We ran DFT (r2SCAN) on Zr2Pt2GaBi [I-42d] (at 600 K) and found that its median phonon MFP for thermal transport is 50 nm, its median heat-carrier speed is 2.2 km/s and its κ-weighted median phonon relaxation time is 17 ps.
We ran r²SCAN+rVV10 on the copper zinc gallium telluride CuZn₂GaTe₄ [I4̄2m, #121] (temp. 300 K) and found that its median phonon MFP for thermal transport is 190 nm, its median heat-carrier speed is 2.1 km/s and its κ-weighted median phonon relaxation time is 92 ps.
When calcium metavanadate [C2/m, #12] (temp. 300 K) is calculated with DFT (r2SCAN), the median phonon MFP for thermal transport is 4.0 nm, the median heat-carrier speed is 3.2 km/s and the κ-weighted median phonon relaxation time is 1.4 ps.
When BaGa2O4 [Cmc21] (at 300 K) is calculated with DFT (r2SCAN), the median phonon MFP for thermal transport is 35 nm, the median heat-carrier speed is 2.4 km/s and the κ-weighted median phonon relaxation time is 14 ps.
We ran DFT (r2SCAN) on Cu₂HgSiSeS₃ [Cm, #8] (temp. 300 K) and found that its median phonon MFP for thermal transport is 39 nm, its median heat-carrier speed is 1.8 km/s and its κ-weighted median phonon relaxation time is 18 ps.
When laitakarite (Bi₄Se₃) (temp. 300 K) is calculated with r²SCAN+rVV10, the median phonon MFP for thermal transport is 17 nm, the median heat-carrier speed is 1.1 km/s and the κ-weighted median phonon relaxation time is 17 ps.
When the barium calcium chromium oxide Ba₂CaCr₂O₆ [I4/mmm, #139] (temp. 300 K) is calculated with r²SCAN+U, the median phonon MFP for thermal transport is 26 nm, the median heat-carrier speed is 2.8 km/s and the κ-weighted median phonon relaxation time is 9.1 ps.
We ran DFT (r2SCAN) on the indium aluminum sulfide InAl₄S₇ [Pmn2₁, #31] (temp. 600 K) and found that its median phonon MFP for thermal transport is 39 nm, its median heat-carrier speed is 2.1 km/s and its κ-weighted median phonon relaxation time is 16 ps.
We ran DFT (r2SCAN) on In₃O₃N [R3̄m, #166] (temp. 300 K) and found that its median phonon MFP for thermal transport is 220 nm, its median heat-carrier speed is 2.9 km/s and its κ-weighted median phonon relaxation time is 65 ps.
When Sr3MgPtO6 [R-3c] (at 300 K) is calculated with DFT (r2SCAN), the median phonon MFP for thermal transport is 28 nm, the median heat-carrier speed is 3.0 km/s and the κ-weighted median phonon relaxation time is 7.2 ps.
We ran DFT (r2SCAN) on the silver manganese chromium sulfide Ag₂MnCr₂S₆ [C2/m, #12] (temp. 600 K) and found that its median phonon MFP for thermal transport is 7.1 nm, its median heat-carrier speed is 2.9 km/s and its κ-weighted median phonon relaxation time is 2.5 ps.
When nickel stannate [R3c, #161] (temp. 600 K) is calculated with r²SCAN+U, the median phonon MFP for thermal transport is 49 nm, the median heat-carrier speed is 3.4 km/s and the κ-weighted median phonon relaxation time is 11 ps.
We ran DFT (r2SCAN) on vanadium monoselenide [P6₃/mmc, #194] (temp. 300 K) and found that its median phonon MFP for thermal transport is 24 nm, its median heat-carrier speed is 2.6 km/s and its κ-weighted median phonon relaxation time is 8.5 ps.
When Sm₃SbO₃ [C2/m, #12] (temp. 600 K) is calculated with DFT (r2SCAN), the median phonon MFP for thermal transport is 11 nm, the median heat-carrier speed is 2.2 km/s and the κ-weighted median phonon relaxation time is 4.8 ps.
When defect chalcopyrite CdGa2S4 [I-4] (at 300 K) is calculated with DFT (r2SCAN), the median phonon MFP for thermal transport is 130 nm, the median heat-carrier speed is 2.3 km/s and the κ-weighted median phonon relaxation time is 43 ps.
When vanadyl hydroxide [C2/c, #15] (temp. 600 K) is calculated with r²SCAN+U+rVV10, the median phonon MFP for thermal transport is 11 nm, the median heat-carrier speed is 3.7 km/s and the κ-weighted median phonon relaxation time is 2.9 ps.